Computed values

Crystal & Symmetry & Case & Functional & Remark & Result \\
\hline
beta-Si$_3$N$_4$ & - & H$_\text{i}$–Al$_\text{Si}$ center, total magnetization (μB): 0 for q = 0, 1 for q = -1, metastable minimum for q = -1 & r²SCAN & one charge is never the lowest (negative U); one charge would lose its carrier to a band; such energies were too low in their lab check & E$_{opt}$ (vertical), electron photoionization to the conduction band from charge -1 1.78 eV; vertical photoluminescence energy for hole capture at charge -1 3.20 eV \\
diamond cubic Si & Fd-3m & interstitial F next to interstitial O, net spin 0 μB at charge +1 and 1 μB at charge 0 & DD-r2SCAN & one charge is never the lowest (negative U); such values missed their lab check & E$_{opt}$ (vertical), electron photoionization to the conduction band from charge 0 0.71 eV; vertical photoluminescence energy for hole capture at charge 0 0.44 eV \\
baddeleyite-type HfO$_2$ & - & H$_\text{i}$–V$_\text{O}$ center, 4-fold Hf-coordinated O site, mean distance 2.20 Å, total magnetic moment 0 μB for q = -1 and 1 μB for q = -2 & HSE & such energies were too low in their lab check & E$_{opt}$ (vertical), electron photoionization to the conduction band from charge -2 1.05 eV \\
monoclinic ZrO$_2$ & P2$_1$/c & Cl$_\text{O}$ defect, 3-fold Zr-coordinated O site, mean distance 2.09 Å, total magnetic moment 0 μB for q = +1 and 1 μB for q = 0 & HSE & such energies were too low in their lab check & E$_{opt}$ (vertical), electron photoionization to the conduction band from charge 0 1.28 eV \\
ordered Hf$_{0.5}$Zr$_{0.5}$O$_2$ & Pc & Fe$_\text{Hf}$ defect, spin magnetic moments of 6 and 5 μB in charge states 0 and -1, respectively & HISS & the same atoms are lower as another defect; the spin is unsure; the host also self-traps holes; such values missed their lab check & vertical photoionization energy for hole emission from charge state 0 2.88 eV \\